crystal, symmetry, theory, computed smallest valence-to-conduction band gap at the same k-point [eV]
rhombohedral ZrGe5N8, "R-3m, #166", HSE06@PBE, 2.020
trigonal SnSiO4, "P-3m1, #164", DFT-r2SCAN, 2.498